First-principles data

With DFT-HSE06, we obtain for TiLi₃RbO₄ (space group I4/m, no. 87) a calculated energy band gap of 6.3 eV.

With HSEsol, we obtain for Ga₂NaCsTe₄ (space group I422, no. 97) a calculated energy band gap of 1.4 eV.

With DD-r²SCANH with spin-orbit coupling, we obtain for TaMg₂N₃ (space group C2/m, no. 12) a calculated energy band gap of 2.4 eV.

With DFT-HSE06, we obtain for Lu3BiO6 (space group R-3) a calculated energy band gap of 3.8 eV.